β-germanium disulfide in P2₁/c, sulfur-site phosphorus (P_S) by r2SCAN+rVV10, against HSE06's band edges -> ionisation energy of the defect's deepest level with respect to the closer band edge 1.41 eV, energy of the defect's acceptor level (E_VBM = 0) 2.06 eV, classical barrier for nonradiative carrier capture 0.89 eV, acceptor PL peak energy 1.08 eV
rhombohedral C60 polymer (carbon), nitrogen at a substitutional site (N_C) by r2SCAN+rVV10, against HSE06's band edges -> ionisation energy of the defect's deepest level with respect to the closer band edge 0.33 eV, dopant donor level below the CBM 0.98 eV
thoreaulite (SnTa₂O₆), oxygen antisite on the tin site (O_Sn) by r2SCAN, against HSE06's band edges -> ionisation energy of the defect's deepest level with respect to the closer band edge 0.84 eV
Nb₃SI₄Cl₃ in P3m1, interstitial hydrogen (Hᵢ) by r2SCAN+rVV10, against HSE06's band edges -> ionisation energy of the defect's deepest level with respect to the closer band edge 0.66 eV, donor ionization energy 0.97 eV, energy of the defect's acceptor level (E_VBM = 0) 1.37 eV, formation energy of H_i⁺ at the VBM 0.79 eV
monoclinic GeP in C2/m, interstitial H by r2SCAN+rVV10, against HSE06's band edges -> ionisation energy of the defect's deepest level with respect to the closer band edge 0.33 eV, donor ionization energy 0.33 eV, energy of the defect's acceptor level (E_VBM = 0) 0.78 eV, formation energy of H_i⁺ at the VBM 0.99 eV
Zr3O3N2 in Cmcm, N vacancy by r2SCAN, against HSE06's band edges -> ionisation energy of the defect's deepest level with respect to the closer band edge 1.90 eV
C6O2F4 in P21/c, Al on C's site by r2SCAN+rVV10, against HSE06's band edges -> ionisation energy of the defect's deepest level with respect to the closer band edge 1.12 eV
Sr₂AuP in P2₁/m, gold-site calcium (Ca_Au) by r2SCAN+rVV10, against HSE06's band edges -> ionisation energy of the defect's deepest level with respect to the closer band edge 0.24 eV
Ga7AlP8 in F-43m, Be on Ga's site by a hydrogen-like model (on r2SCAN's band mass) (remark: a hydrogen-like estimate) -> ionisation energy of the defect's deepest level with respect to the closer band edge 0.07 eV, Be acceptor binding energy measured from the VBM 0.07 eV
RbErZnSe₃ in Cmcm, zinc-site copper (Cu_Zn) by r2SCAN+rVV10, against HSE06's band edges (remark: 4f levels left out) -> ionisation energy of the defect's deepest level with respect to the closer band edge 1.02 eV, dopant acceptor ionisation energy from the valence-band edge 1.02 eV
ordered Sn₀.₇₅Ge₀.₂₅O₂ in Immm, interstitial nickel (Niᵢ) by r2SCAN, against HSE06's band edges -> ionisation energy of the defect's deepest level with respect to the closer band edge 0.90 eV
Zn₃BeO₄ in I4̄2m, zinc-site lithium (Li_Zn) by r2SCAN, against HSE06's band edges -> ionisation energy of the defect's deepest level with respect to the closer band edge 0.76 eV, energy of the defect's acceptor level (E_VBM = 0) 0.76 eV